Computed values

At the HSE level, Bi substituting for V in MgV2O4 (I41/amd) (1 in 8) shows a substitution energy E_sub of 6.18 eV.
At the HSE level, a Sn-on-Ta substitution (Sn_Ta) (site 2 of 3) in Ta5Rh (P4/mmm) (1 of 20 replaced) shows a substitution energy E_sub of -0.27 eV.
At the HSE level, a Sr-on-Ta substitution (Sr_Ta) (site 1 of 2) in TaSe3 (P21/m) (1 of 12 replaced) (remark: doubtful: it includes the strain energy of another functional's geometry) shows a substitution energy E_sub of 0.78 eV.
According to HSE, Li substituting for Au in SrAu3Ag2 (P6/mmm) (1 in 18) has a substitution energy E_sub of -0.29 eV.
At the MS1 level, a Na-on-Si substitution (Na_Si) in Zr2Si (I4/mcm) (1 of 8 replaced) (remark: doubtful: it includes the strain energy of another functional's geometry) shows a substitution energy E_sub of 4.99 eV.
At the HSE level, a Ga-on-Cu substitution (Ga_Cu) in CuAlTe2 (I-42d) (1 of 10 replaced) shows a substitution energy E_sub of 1.61 eV.
At the MACE-MPA-0 (machine-learned potential) level, a Sb-on-Cu substitution (Sb_Cu) in chalcopyrite CuGaS2 (1 of 8 replaced) shows a substitution energy E_sub of 2.67 eV.
According to PET-OMat-S (machine-learned potential), Co substituting for Mn in Li2MnBr5 (Cm) (1 in 4) has a substitution energy E_sub of 1.85 eV.
According to r²SCAN+D3(BJ), a Sc-on-Zr substitution (Sc_Zr) in ZrTe5 (Cmcm) (1 of 6 replaced) (remark: doubtful) has a substitution energy E_sub of 0.05 eV.
According to vdW-DF-cx, a Sb-on-Ge substitution (Sb_Ge) in ordered Sn0.4Ge0.2Si0.4 (C2/m) (1 of 6 replaced) (remark: doubtful: it includes the strain energy of another functional's geometry) has a substitution energy E_sub of 0.78 eV.
At the GGA-PBEsol level, Mg substituting for Cu in Ag2CuAlSe4 (I-4) (1 in 4) shows a substitution energy E_sub of -2.10 eV.
At the DFT-LDA level, a Pb-on-In substitution (Pb_In) (site 2 of 3) in Pt3In2 (P63/mmc) (1 of 16 replaced) (remark: doubtful: it includes the strain energy of another functional's geometry) shows a substitution energy E_sub of 0.98 eV.
At the DFT-LDA level, a Cs-on-Ba substitution (Cs_Ba) in BaMgLaRuO6 (I-4) (1 of 4 replaced) (remark: not the ground state; doubtful: it includes the strain energy of another functional's geometry) shows a substitution energy E_sub of 3.80 eV.
At the r²SCAN level, a Br-on-Te substitution (Br_Te) in Li2PdTeO6 (R3) (1 of 4 replaced) shows a substitution energy E_sub of 7.11 eV.
At the SOGGA level, Mn substituting for Rh in FeRhCo2 (I-4m2) (1 in 8) (remark: doubtful: it includes the strain energy of another functional's geometry) shows a substitution energy E_sub of 0.56 eV.
According to GGA-PBEsol, an Au-on-Pt substitution (Au_Pt) (next to 4 Al, 4 Ni and 4 Pt) in Pt4Ni3Al2 (C2/m) (1 of 16 replaced) has a substitution energy E_sub of 0.68 eV.